DFT results

caesium hydride (CsH) (Pm3̄m) was studied in r2SCAN+rVV10, where its density equals 4.17 g/cm^3, its energy relative to competing phases equals -80 meV per atom and its cohesive energy (E_coh) equals 1.86 eV per atom. Measurements on CsH (Fm-3m) find a cohesive energy of 82.7 kcal/mol (298 K). Measurements on CsH (rock salt, Fm-3m) find a density of 3.42 g/cm³ (direct determination). Within r2SCAN meta-GGA, LiWS2 (P-1) (no spin) is found to have a density of 6.77 g/cm^3 and a cohesive energy (E_coh) of 4.83 eV per atom.